| compound | space group | case | method | remark | result |
|---|---|---|---|---|---|
| Sn₃S₄Se₂ | - | two-dimensional structure | optB86b-vdW | doubtful | valence band maximum below the vacuum level 6.47 eV |
| TiNb₂Mo | Fm3̄m | - | HSE06 | - | DOS within ~0.2 eV of E_F 1.280 states/eV per atom; average v_F 5.056 10⁵ m/s |
| Sr₄Nb₃O₁₀ | I4/mmm | neutral niobium vacancy defect (site 1 of 2), supercell of 34 atoms | r2SCAN | - | average outward breathing displacement of the defect's nearest neighbours 0.120 Å; greatest distance moved by any host atom 0.327 Å |
| Ti₂Co₇ | - | (001)-oriented film, ≈12 Å thick, Co → Cu substitution at the outermost Co sites | r2SCAN | doubtful | DOS within ~0.2 eV of E_F 0.877 states/eV per atom; spin polarisation near the Fermi level -31.37 %; maximum site-projected spin moment 1.686 μB |